Calculated properties

formula & space group & theory & energy above hull [meV/atom] & density [g/cm³] \\
\hline
Na$_{4}$Pm$_{3}$ErS$_{8}$ & R-3m, No. 166 & DFT-r2SCAN & 5 & 4.18 \\